Calculated properties

| crystal | system | theory | remark | result |
|---|---|---|---|---|
| surface-fluorinated (-111)-oriented monoclinic HfO2 (fluorine areal density 18.3 nm⁻²) | surface F atom (bonded to 2 Hf; 0.3 Å below the adsorbate-free surface's top heavy atom; one of 2 alike) beside intact adsorbed SiMe3(OMe), areal coverage of 0.76 per square nanometer | r²SCAN+rVV10 | the surface is metastable, as it has a lower form; a bond of the surface opens | shortest bond length F-Hf 1.97 Å; longest bond length F-Hf 2.45 Å |
| Si(100)-(2×1) with every dimer capped by one OH and one H, the OH groups aligned on one side of the row | C atom (bonded to 3 H and N; one of 6 alike) of intact adsorbed Al(NMe2)3, areal coverage of 0.85 per square nanometer | r²SCAN on r²SCAN+rVV10 geometries | the surface is metastable, as it has a lower form; at best metastable, as a reacted form is lower | Bader charge of C (ground state) 0.40 e; Bader charge of C (with the core hole, counting its charge) -0.76 e; adsorbate's gain of Bader electrons with the core hole (which overstates the charge transfer) 0.09; range of the initial-state C 1s shifts over the like atoms (highest less lowest) 0.41 eV |